Computed values

## AgAlSnSe4 (#82)
DFT (r2SCAN) results
lattice thermal conductivity along the a axis at 300 K from the Boltzmann transport equation with r2SCAN: 1.96 W/(m K)
lattice contribution to the thermal conductivity along b at 300 K (Boltzmann transport, r2SCAN meta-GGA): 1.96 W/(m K)
κ_L,c(300 K) from DFT (r2SCAN) + phonon BTE: 2.13 W/(m K)
phonon mean free path at 50% cumulative lattice thermal conductivity at 300 K (BTE, r2SCAN): 72.2 nm
lattice contribution to the thermal conductivity at 300 K (directional average, single isotope per element, r2SCAN + BTE): 2.03 W/(m K)
relative weight of four-phonon processes in the scattering of heat-conducting phonons at 300 K (r2SCAN Boltzmann transport): 19.4 %

## Rb2SiS3 (#12)
DFT (r2SCAN) results
lattice thermal conductivity along the a axis at 300 K from the Boltzmann transport equation with r2SCAN: 0.61 W/(m K)
lattice contribution to the thermal conductivity along b at 300 K (Boltzmann transport, r2SCAN meta-GGA): 0.75 W/(m K)
κ_L,c(300 K) from DFT (r2SCAN) + phonon BTE: 0.54 W/(m K)
phonon mean free path at 50% cumulative lattice thermal conductivity at 300 K (BTE, r2SCAN): 8.1 nm
lattice contribution to the thermal conductivity at 300 K (directional average, single isotope per element, r2SCAN + BTE): 0.65 W/(m K)
relative weight of four-phonon processes in the scattering of heat-conducting phonons at 300 K (r2SCAN Boltzmann transport): 24.1 %

## Sb2Te3 (antimony telluride) (#166)
r²SCAN+rVV10 results
lattice thermal conductivity along the a axis at 300 K from the Boltzmann transport equation with r2SCAN: 2.05 W/(m K)
lattice contribution to the thermal conductivity along b at 300 K (Boltzmann transport, r2SCAN meta-GGA): 2.05 W/(m K)
κ_L,c(300 K) from DFT (r2SCAN) + phonon BTE: 0.71 W/(m K)
phonon mean free path at 50% cumulative lattice thermal conductivity at 300 K (BTE, r2SCAN): 15.0 nm
lattice contribution to the thermal conductivity at 300 K (directional average, single isotope per element, r2SCAN + BTE): 1.61 W/(m K)
relative weight of four-phonon processes in the scattering of heat-conducting phonons at 300 K (r2SCAN Boltzmann transport): 9.0 %
observed: thermal conductivity 0.96 W/(m K) (single crystal, in the basal plane, 298 K, lattice part, p-type), thermal conductivity 1 W/(m K) (along c, bulk, approximate)

## YWN2 (#62)
DFT (r2SCAN) results
remark: without scattering by electrons; metallic, and in good metals electrons carry most of the heat; the lattice part leaves out scattering by electrons, so may be too high
lattice thermal conductivity along the a axis at 300 K from the Boltzmann transport equation with r2SCAN: 17.80 W/(m K)
lattice contribution to the thermal conductivity along b at 300 K (Boltzmann transport, r2SCAN meta-GGA): 34.64 W/(m K)
κ_L,c(300 K) from DFT (r2SCAN) + phonon BTE: 16.99 W/(m K)
lattice contribution to the thermal conductivity at 300 K (directional average, single isotope per element, r2SCAN + BTE): 23.60 W/(m K)
lattice thermal conductivity along the most conductive direction at 300 K (BTE, r2SCAN): 34.64 W/(m K)